Compound & Case & Theory & Remark & O K-edge XAS peak cross-section (1st of 2 peaks) [Mb] & Cross section at the 2nd of 2 maxima in the O K-edge NEXAFS [Mb] \\
\hline
amorphous InGaZnO$_{4}$ with a low mass density of 4.75 g cm⁻³ & O atom (neighbours Ga at 1.88 Å (which has 4 O), Ga at 1.95 Å (4 O), Ga at 2.02 Å (4 O); 1.68 Å from the defect) at an O vacancy (charge +2; the missing O was bonded to 1 In and 2 Ga; nearest metals Ga at 1.9 Å, Ga at 2.0 Å, In at 2.4 Å, Ga at 3.3 Å and Ga at 3.5 Å), 1 eV smearing, energy calibration from the experimental ZnO peak position & r²SCAN with a full core hole & not checked against measurements; a learned potential made the glass & 1.32 & 0.57 \\